{"compound": "non-crystalline HfO2 with 6.7 surface OH groups per square nanometer", "system": "tetrakis(dimethylamido)hafnium adsorbed on a full inhibitor layer of 3-hexyne (bound by hexyne + H* → C6H11*; 2.5 per nm²), less one molecule per cell,, A = 1.19 nm² per cell", "method": "r2SCAN+rVV10", "remark": "one patch of a glass that a learned potential made", "shortest distance from the molecule's Hf to an inhibitor's H [Å]": 3.10, "height of the precursor's Hf above the undisturbed layer's top heavy atom [Å]": -0.2, "net Bader charge of the adsorbed molecule [e]": 0.02}
{"compound": "lone Cu ad-atom on Ru(10-10)", "method": "GGA-PBEsol", "remark": "the same calculation in r2SCAN+rVV10 missed its lab check on barriers", "hopping diffusion barrier in the easiest direction [eV]": 0.299, "hopping diffusion barrier in the second easiest direction [eV]": 0.846}
{"compound": "bare (110) face of tungsten", "system": "bis(ethylcyclopentadienyl)ruthenium adsorbed on a full inhibitor layer of (dimethylamino)trimethylsilane (bound by SiMe3(NMe2) → SiC5H14N* + ½ H2; 2.0 per nm²), A = 1.48 nm² per cell", "method": "r2SCAN+rVV10", "remark": "not checked against measurements", "molecular adsorption energy (negative if bound) [eV]": -0.65}
{"compound": "amorphous InGaZnO4 of low density (5.53 g/cm³)", "system": "O atom (bonded to 2 In and 1 Zn at 1.97 to 2.07 Å), defect-free, quenched sample 8", "method": "r²SCAN", "remark": "such values missed their lab check; a learned potential made the glass", "quadrupole coupling C_Q of ¹⁷O [MHz]": 5.03, "field-gradient asymmetry η": 0.34}
{"compound": "Sn-doped Rh(100) (one substitutional dopant, site 1.8 Å below the surface)", "method": "RPBE on rescaled rev-vdW-DF2 geometries", "remark": "the same calculation in rev-vdW-DF2 missed its lab check on pure metals", "substitution energy (Sn taken from solid α-Sn, Rh returned to solid Rh) [eV]": -0.57, "segregation energy (from the like site 3.7 Å deep, negative if this site is favored) [eV]": -0.11}
{"compound": "rutile TiO2 supercell (8 formula units) with 1 Ge substituting for Ti", "system": "(001) epilayer with -2% strain along both in-plane directions, space group C2/m, axes as in undistorted rutile, ordered a ≤ b", "method": "PBEsol on r2SCAN+rVV10 geometries", "remark": "not checked against measurements", "mean Born effective charge of O along a [e]": -3.07, "mean Born effective charge of O along b [e]": -3.07, "mean Born effective charge of O along c [e]": -3.54}
{"compound": "amorphous indium gallium zinc oxide with an atomic ratio of In:Ga:Zn = 3:1:1", "system": "O atom (bonded to 4 In; 3.71 Å from the defect) at interstitial H (charge +1; as a hydroxyl; nearest metals In at 2.4 Å, In at 2.8 Å, Zn at 2.8 Å, In at 2.8 Å and In at 2.9 Å)", "method": "r²SCAN", "remark": "not checked against measurements; a learned potential made the glass; without the cell's charged background, about 0.2 eV higher per unit of positive charge; with the core hole its sign may differ", "initial-state O 1s binding-energy shift (relative to its element's mean in the defect-free film) [eV]": 0.16, "initial-state O 1s binding-energy shift (relative to the same atom without the defect) [eV]": -0.03}
{"compound": "gas-phase reaction Mo(MeCp)(CO)2(NO) → Mo(CO)2(NO) + MeCp", "method": "a collision-limit estimate on CCSD(T)//PBE0-D3(BJ)", "remark": "not checked against measurements; a large T1 diagnostic; the program warned about an electronic state", "log10 of an upper bound on the high-pressure rate constant in s⁻¹ (200 °C)": -38.1, "log10 of an upper bound on the high-pressure rate constant in s⁻¹ (300 °C)": -27.7, "log10 of an upper bound on the high-pressure rate constant in s⁻¹ (400 °C)": -20.5}
{"compound": "hydroxylated (0001) face of hexagonal-phase La2O3 in a rearranged configuration with OH, after exchanging 10.0 OH per square nanometer for bromine", "system": "reaction OH(surface) + 1/2 Br2(g) → Br(surface) + 1/2 O2(g) + 1/2 H2(g), surface area of 1.20 nm² per cell", "method": "RPBE//r2SCAN+rVV10", "remark": "not checked against measurements; a rebuilt layer, which a real surface needn't reach", "mean reaction energy (from zero up to this coverage) [eV]": 1.04}
{"compound": "zinc-blende SiGe", "space_group": "F-43m", "system": "interstitial C, an ordered alloy, charge -1, Cs symmetry, local vibrational mode: the 2nd highest of 3, mainly a stretch of Ge-C", "method": "r²SCAN", "share of the mode's kinetic energy (on the defect's C)": 0.84, "share of the mode's kinetic energy (on a Ge 1.87 Å from the defect's C)": 0.08, "share of the mode's kinetic energy (on a Si 1.78 Å from the defect's C)": 0.06, "angle of the motion from a ⟨100⟩ direction (for the defect's C) [degrees]": 4}
{"compound": "adsorbate-free Cu (111) facet", "system": "surface Cu atom (bonded to 9 Cu, and to S of the adsorbate; 0.1 Å above the adsorbate-free surface's top heavy atom) beside intact adsorbed H2S, adsorption density 1.14 nm⁻²", "method": "r2SCAN on r2SCAN+rVV10 geometries", "Bader charge of Cu (ground state) [e]": 0.08, "Bader charge of Cu (with the core hole, counting its charge) [e]": 0.59}
{"compound": "aluminum nitride (AlN)", "system": "nitrogen-site vacancy complexed with silicon replacing aluminum, charge 0, atom: Al with 3 N at 1.89 to 1.93 Å, 1.8 Å from the defect", "method": "r²SCAN", "remark": "the vacancy's electrons may be shared out unevenly", "Bader charge of Al (ground state) [e]": 1.68, "change in the Bader charge of Al (from the perfect crystal) [e]": -0.72}
{"compound": "gaseous TiC10H27N3Si in the saturated vapor over solid Ti2(C6H15NSi)2(NMe2)4 (C6H15NSi has SMILES CC(C)(C)[Si](C)(C)[N-2])", "system": "molecular crystal, space group P21/c, 2 formula units per primitive cell", "method": "rev-vdW-DF2", "remark": "this method missed its lab check on differences between like compounds; melting and decomposition are ignored; this method overstates metal-organics' vapor pressures, on average over tenfold; this functional's sublimation energies depend on the pseudopotentials", "mole fraction (at the temperature where the vapor pressure is 1 Torr)": 2.8e-17}
{"compound": "polar orthorhombic (Pca21) Hf0.5Zr0.5O2 with Y on 6.25% of the cation sites, compensating vacancies on 1.56% of the O sites and uncompensated vacancies on 1.56% of the O sites", "system": "stress-free, one quasi-random Hf15Zr15Y2O62 cell, uniform polarization reversal with oxygen crossing the cation planes, through Pbcm", "method": "r2SCAN+rVV10", "remark": "not checked against measurements", "switching barrier [meV per formula unit]": 150.3, "energy of the reversed state relative to the start, with the dopants left in place [meV per formula unit]": 9.5, "spontaneous polarization (half the charge switched along c) [μC/cm²]": 66.5}
{"compound": "originally bare rutile-type SnO2(110) slab with 4.7 O nm⁻² removed and 2 Cl added in place of each", "system": "reaction O(surface) + 2 HCl(g) → 2 Cl(surface) + H2O(g), surface area of 1.29 nm² per cell", "method": "HSE06//r2SCAN+rVV10", "remark": "not checked against measurements; sensitive to the slab's thickness", "mean reaction energy (from zero up to this coverage) [eV]": -1.42, "mean reaction energy (from 3.1 per nm² up to this coverage) [eV]": -0.75}
{"compound": "amorphous WO3 with 4.1 × 10¹⁴ OH/cm² (model of W native oxide)", "system": "reaction O-H* + hexyne → O-(hexyne·H)* (hexyne = 3-hexyne), A = 1.46 nm² per cell", "method": "r2SCAN+rVV10", "remark": "one patch of a glass that a learned potential made", "Bader charge of the reacting O atom at the transition state [e]": -0.94, "Bader charge of the reacting H atom at the transition state [e]": 0.29}
{"compound": "amorphous indium-zinc oxide (1:3 In:Zn)", "system": "O atom (bonded to 1 In and 3 Zn; 3.40 Å from the defect) at an O vacancy holding one H (charge -1; as H on metal; the missing O was bonded to 1 In and 3 Zn; nearest metals Zn at 1.5 Å, Zn at 1.7 Å, Zn at 1.8 Å, Zn at 2.6 Å and Zn at 2.9 Å)", "method": "LAK on r2SCAN geometries", "remark": "such values missed their lab check; a learned potential made the glass; metals trap two of the electrons, and in HSE06 such forms are almost never as stable as charge +1", "quadrupole coupling C_Q of ¹⁷O [MHz]": -2.30}
{"compound": "wurtzite GaN co-doped with Ca (33.3% of cation sites) and Ta (16.7% of cation sites)", "system": "zero stress, one Ga24Ca16Ta8N48 special quasirandom structure (SQS), single-domain", "method": "r²SCAN", "remark": "not checked against measurements", "elastic constant C11 [GPa]": 153, "elastic constant C12 [GPa]": 79, "elastic constant C13 [GPa]": 68, "elastic constant C33 [GPa]": 102, "elastic constant C44 [GPa]": 45}
{"compound": "O at an interstitial site in amorphous In-Ga oxide (In:Ga = 2:1 at. ratio)", "system": "at a site where it rests at charge 0 as a peroxide ion, with O bonded to Ga at 2.03 Å, In at 2.17 Å, In at 2.58 Å, and O bonded to Ga at 2.13 Å, In at 2.23 Å", "method": "HSE06 (relaxed in HSE06)", "remark": "a learned potential made the glass; not checked against measurements, and a related check on crystals missed; the RPA puts such levels lower in energy; one site in one model", "transition level below conduction band (0/-2) [eV]": 0.50}
{"compound": "Si(111) with every top Si atom bearing a single Cl", "system": "etch step (*Si)3SiCl + HF(g) → (*Si)2SiClF + *SiH (HF breaking the Si-Si back bond), surface area of 1.15 nm² per cell", "method": "transition-state theory on rev-vdW-DF2//r2SCAN+rVV10", "remark": "r2SCAN+rVV10 missed its lab check on barriers; a higher saddle may lie on the way; other bonds change too", "log10 of the rate of crossing the barrier in s⁻¹ (from the gas at 1 Torr, per free site, 25 °C)": -30.6, "log10 of the rate of crossing the barrier in s⁻¹ (from the gas at 1 Torr, per free site, 250 °C)": -16.3, "log10 of the rate of crossing the barrier in s⁻¹ (from the gas at 1 Torr, per free site, 600 °C)": -8.6, "log10 of the rate constant of crossing the barrier in s⁻¹ (from the adsorbed state, 25 °C)": -24.1}
{"compound": "amorphous Al2O3 with 7.2 OH per nm²", "system": "reaction CoCp(CO)2 → Co(C5H5)(CO)* + CO (CoCp(CO)2 = dicarbonyl(cyclopentadienyl)cobalt), 1.11 nm² cell, gas at 10 Pa", "method": "transition-state theory on optB88-vdW//r2SCAN+rVV10", "remark": "r2SCAN+rVV10 missed its lab check on sticking probabilities; includes a surface proton's move; one patch of a glass that a learned potential made; the slab has a lower form; with estimated vibrations", "log10 of the net rate per site in s⁻¹, ignoring competing reactions (150 °C)": -8.0, "log10 of the net rate per site in s⁻¹, ignoring competing reactions (250 °C)": -6.5, "log10 of the net rate per site in s⁻¹, ignoring competing reactions (350 °C)": -5.5, "log10 of the net rate per site in s⁻¹, ignoring competing reactions (450 °C)": -4.7}
{"compound": "P replacing W at the (114)[1-10] STGB in C11b WSi2", "system": "solute on the W site 2.1 Å away from the interface plane, boundary area of 0.82 nm² per solute atom", "method": "r²SCAN", "remark": "not checked against measurements", "segregation energy from a substitutional site in bulk WSi2 (negative if bound) [eV]": -2.08}
{"compound": "the reaction CH3CH(CH2)CH3* → CH3CH(CH)CH3* + H* on Al/Co-terminated CoAl(110)", "method": "harmonic transition-state theory on RPBE//rev-vdW-DF2", "log10 of the forward rate constant in s⁻¹ (200 °C)": 10.7, "log10 of the forward rate constant in s⁻¹ (300 °C)": 11.1, "log10 of the forward rate constant in s⁻¹ (400 °C)": 11.4, "log10 of the backward rate constant in s⁻¹ (300 °C, per site at unit coverages)": 6.3}
{"compound": "the aqueous oxidation of the Si-Si bond of SiF-Si across the dimer of a nine-atom cage cut from Si(100) and capped with H (a cluster model of silicon) by HO2⁻", "system": "3 further explicit waters, etchant at 1 mol/L, multistep oxidation", "method": "LC-ωPBE-D3(BJ)/SMD//B3LYP-D4", "remark": "this method missed its lab check", "Gibbs energy of the product complex relative to the separated reactants (25 °C) [kJ/mol]": -519.1}
{"compound": "free-standing (001) slab of polar orthorhombic (Pca21) ZrO2 with 8 cation layers", "system": "c is the polar axis, no adsorbates, in-plane lattice allowed to relax, areas and surface polarity labels refer to the as-cut slab", "method": "r2SCAN+rVV10", "remark": "not checked against measurements; the film left that phase as it relaxed, and what it became depends on the search", "spacing between cation layers 7 and 8 (counted from the polarization's positive face) [Å]": 2.628}
{"compound": "the reaction CNCO* → CN* + CO* on Co(0001)", "method": "optB88-vdW//rev-vdW-DF2", "remark": "the same calculation in rev-vdW-DF2 missed its lab check", "activation barrier from the adsorbed reactant [eV]": 0.45}
{"compound": "pristine β-Si3N4(0001)", "system": "band of the antisymmetric C-H stretch of CH3 bonded to N (mixed with the symmetric C-H stretch of CH3 bonded to C; the lower in wavenumber of 2 such; 2 modes per cell) at the reacting site after the step Hf(NEtMe)4 → Hf(NEtMe)3* + NEtMe*, in-plane cell area of 1.5 nm²", "method": "rev-vdW-DF2", "remark": "the product may have lower forms", "mean length of the stretching bonds [Å]": 1.108}
{"compound": "reaction Ti(C6H6)2(g) + 6 AlH(CH3)2(g) → TiAl(s) + 5 Al(CH3)3(g) + 3/2 C6H6(g)", "method": "rev-vdW-DF2", "remark": "this method missed its lab check, putting depositions too far uphill", "electronic reaction energy [eV]": -4.59, "reaction free energy with each gas at 1 bar (200 °C) [eV]": -3.63, "reaction free energy with each gas at 1 bar (300 °C) [eV]": -3.56, "reaction free energy with each gas at 1 bar (400 °C) [eV]": -3.47}
{"compound": "clean Ru(0001) vs. a-Si3N4, σ(NH2) = 4.3 nm⁻², σ(NH) = 4.3 nm⁻²", "system": "initial uptake of bis(ethylcyclopentadienyl)ruthenium after the inhibitor acetylacetone (enol) (100 Pa; a full layer wherever it stays), precursor supplied at 10 Pa", "method": "transition-state theory on optB88-vdW//r2SCAN+rVV10 (no better than guessing on published processes)", "remark": "r2SCAN+rVV10 missed its lab check on sticking probabilities; first steps on ideal surfaces, not a film's selectivity; one patch of a glass that a learned potential made; the slab has a lower form; this approach missed its lab check on selectivity; uptake on Ru(0001) is rough; uptake on Si3N4 is rough", "log10 of the uptake rate on Ru(0001) over that on Si3N4 (150 °C)": 66.9, "log10 of the uptake rate on Ru(0001) over that on Si3N4 (250 °C)": 54.1, "log10 of the uptake rate on Ru(0001) over that on Si3N4 (350 °C)": 45.4}
{"compound": "gas-phase reaction [ZrCl4]2 → 2 ZrCl4", "method": "a collision-limit estimate on ωB97M(2)//PBE0-D3(BJ)", "remark": "not checked against measurements", "log10 of an upper bound on the high-pressure rate constant in s⁻¹ (200 °C)": 12.4}
{"compound": "Ru-site Al in the Σ5 (210)/[001] symmetric tilt GB of RuAl with the CsCl structure", "system": "solute coverage of 0.84 nm⁻²", "method": "PBEsol + Landauer transport", "remark": "the same calculation in r2SCAN missed its lab check on pure metals' clean boundaries; may not be converged", "specific resistance added to the clean boundary's [fΩ m²]": 0.35, "specific resistance [fΩ m²]": 2.05, "mean electron reflection probability [%]": 73.2, "Landauer conductance per area [×10¹⁵ S/m²]": 0.3580}
{"compound": "(-111) surface of β-ZrF4", "system": "reaction Zr* + F* + Hacac(g) → Zr(acac)* + HF(g) at a top Zr atom (originally bonded to 6 F), surface area of 1.80 nm² per cell", "method": "rev-vdW-DF2//r2SCAN+rVV10", "remark": "not checked against measurements", "reaction energy of the ligand's uptake [eV]": -0.25}